rhombohedral Rh₃Fe₂LiO₈ (R3̄m), (0001) slab by r2SCAN+U => workfunction 4.20 eV
tetragonal Ni₂Fe (I4/mmm), (103) slab by r²SCAN => workfunction 4.91 eV